Relaxed structures from a DFT study of cleavage through a sheet of Re on Mo sites in the (001) plane of MoSi2 (I4/mmm); C11b structure, 2.44 Re per nm² or 1 per 4 primitive cells of the plane, neutral cell, cut between atomic planes 1.33 Å apart, with Si outermost on both sides

They can include metastable forms, forms that only their symmetry keeps from distorting, and reference structures, such as a clean host or a free molecule. Many lattices were held, and may come from another functional. Learned potentials proposed many of the starting structures, and made any amorphous part.

A slab (11 Mo, 1 Re and 24 Si atoms), relaxed in r2SCAN with the first 12 atoms held:
36
Lattice="6.4041 0 0 0 6.4041 0 0 0 22.9" pbc="T T F"
Si 1.602 1.601 10.159
Si 4.804 1.601 10.159
Si 1.602 4.803 10.159
Si 4.804 4.803 10.159
Mo 0.001 0 11.446
Mo 3.203 0 11.446
Mo 0.001 3.202 11.446
Mo 3.203 3.202 11.446
Si 1.602 1.601 12.734
Si 4.804 1.601 12.734
Si 1.602 4.803 12.734
Si 4.804 4.803 12.734
Si 0 0.001 6.356
Si 3.204 0.001 6.356
Si 0 3.201 6.356
Si 3.204 3.201 6.356
Mo 1.602 1.601 7.573
Mo 4.804 1.601 7.575
Mo 1.602 4.803 7.574
Mo 4.804 4.803 7.573
Si 0.001 -0.001 8.844
Si 3.203 -0.001 8.844
Si 0.001 3.202 8.844
Si 3.203 3.202 8.844
Si 0.021 3.221 14.039
Si 3.184 3.221 14.039
Si 0.021 6.384 14.039
Si 3.184 6.384 14.039
Mo 1.602 1.601 15.323
Re 4.804 1.601 15.253
Mo 1.602 4.803 15.321
Mo 4.804 4.803 15.323
Si 3.246 0.043 16.545
Si 6.362 0.043 16.545
Si 3.246 3.159 16.545
Si 6.362 3.159 16.545

A periodic cell of the crystal with a sheet of the guest (Mo11ReSi24), relaxed in r2SCAN with its height free:
{"group": "C2/m", "cell": {"a": 9.057, "b": 9.057, "c": 11.905, "beta": 100.96}, "sites": [["Mo", "2c", 0, 0, 0.5], ["Mo", "4f", 0.25, 0.25, 0.5], ["Mo", "4i", 0.1661, 0.5, 0.1673], ["Mo", "4i", 0.1676, 0, 0.1672], ["Mo", "8j", 0.0832, 0.2507, 0.8327], ["Re", "2d", 0, 0.5, 0.5], ["Si", "4i", 0.056, 0.5, 0.7238], ["Si", "4i", 0.0561, 0, 0.7242], ["Si", "4i", 0.1107, 0, 0.9431], ["Si", "4i", 0.1108, 0.5, 0.9436], ["Si", "4i", 0.2221, 0, 0.3899], ["Si", "4i", 0.223, 0.5, 0.39], ["Si", "8j", 0.0275, 0.2495, 0.6101], ["Si", "8j", 0.1392, 0.25, 0.0568], ["Si", "8j", 0.1941, 0.25, 0.2767]]}
